First-principles data

formula; space group; case; functional; remark; result
tetragonal ZrVGe; #139; Hf dopant on a vanadium site, 1 in 10; vdW-DF2; doubtful: it includes the strain energy of another functional's geometry; substitution energy 0.01 eV
SrRhSn; P4/nmm; -; TASK; -; density of states within about 0.4 eV of the Fermi energy 0.679 states/eV per atom
monoclinic BaCuCrTe3; #11; neutral Te vacancy defect (next to 1 Cr and 3 Cu), 24-atom cell; DFT-r2SCAN; -; "mean outward displacement of first-shell atoms from the defect site -0.394 Å; largest atomic shift in the host crystal 1.341 Å"
AgCuIn2Te4; I-42m; (100) surface, 12.6 Å film; DFT (LDA); -; E_vac − E_VBM 5.06 eV
rhombohedral ordered Mg0.25Zn0.75Rh; #166; neutral Zn vacancy defect (site 2 of 2), 32-atom cell, from the pure elements; SOGGA11; doubtful: it includes the strain energy of another functional's geometry; energy of formation 2.68 eV
orthorhombic Ba3Rh3Cu2IrSn6; #22; -; DFT-PBEsol; doubtful: it relaxed to a cell whose proportions differ from the given one's by over 8%; V/N 23.5 Å3/atom
monoclinic Ba3SrPd4Te4; #5; -; MGGAC; -; orientationally averaged effective hole mass (harmonic average) 0.396 m_0
YPt2B; P3212; Ir substituting for Pt, 1 in 18; DFT-PBEsol; -; substitution energy 0.55 eV
tetragonal RuIn3; #136; (100) surface plane, 14.0 Å film; HSE12s; doubtful; workfunction 3.87 eV
rhombohedral GdTlTe2; #166; -; PBEsol+SOC; -; "maximum site-projected spin moment 6.713 μB; maximum magnitude of the site-projected orbital moment 0.108 μB"
orthorhombic NbRuP; #62; (001) surface plane, 10.7 Å film; DFT-r2SCAN; -; surface energy per unit area 2.72 J/m²
monoclinic ScTi3Co4Ni4; #8; -; DFT-r2SCAN; doubtful; "density of states within about 0.4 eV of the Fermi energy 0.994 states/eV per atom; spin polarization near the Fermi level -33.45 %; maximum site-projected spin moment 1.484 μB"
hexagonal Ba5InAl5; #187; Ga dopant on an Al site (4-fold site), 1 in 15; DFT-r2SCAN; doubtful: the cells may differ in a second way, such as a distortion that only some of them made, so their differences needn't come from the stated change; density of states within about 0.4 eV of the Fermi energy 0.579 states/eV per atom
MnNi3Ga; -; (110) thin film, about 8 Å thick (on the ordered crystal's own axes); DFT-HSE06; doubtful; workfunction 4.33 eV
orthorhombic Nb2TiVO8; #44; -; DFT-r2SCAN; -; V/N 11.1 Å3/atom
SnO2; Pnma; (001) surface, 11.3 Å film; r2SCAN+D3(BJ); -; surface energy per unit area 0.98 J/m²
hexagonal LuIrAl; #189; (10-10) surface plane, 6.0 Å film; DFT-HSE06; doubtful: it includes the strain energy of another functional's geometry; surface energy per unit area 1.64 J/m²
orthorhombic Cd3Zn2SeTe4; #44; (010) surface plane, 8.8 Å film; DFT-r2SCAN; -; surface energy per unit area 0.29 J/m²
monoclinic FePt3Ga; #15; (100) surface plane, 4.4 Å film; PBEsol+DMFT; -; "largest lasting magnetic moment of any d shell in the paramagnetic regime 3.019 μB; largest instantaneous d-electron local moment 3.135 μB"
orthorhombic MnAl6; -; Re dopant on a Mn site, 1 in 4; rev-vdW-DF2; -; density of states within about 0.4 eV of the Fermi energy 0.309 states/eV per atom
monoclinic Ge2Si2C; #8; (010) surface plane, 5.4 Å film; DFT (LDA); -; workfunction 5.23 eV
Ag3Cu4; R3; Au substituting for Cu (site 1 of 2), 1 in 16; DFT-HSE06; doubtful: it includes the strain energy of another functional's geometry; substitution energy -0.34 eV
CdZrF6; Fm-3m; neutral F interstitial, 32-atom cell; vdW-DF; -; "net spin magnetization integrated over the cell 1 μB; maximum site-projected spin moment 0.828 μB"
monoclinic Ti4MoBi; #12; -; DFT-PBEsol; -; "density of states within about 0.2 eV of the Fermi energy 0.697 states/eV per atom; Hill shear modulus 62.36 GPa; isotropic Young's modulus in the Voigt–Reuss–Hill (VRH) scheme 161.5 GPa; polycrystalline Poisson's ratio ν (Hill average) 0.295; longitudinal sound velocity v_l (polycrystalline) 5.191 km s⁻¹; polycrystalline shear wave velocity 2.801 km s⁻¹"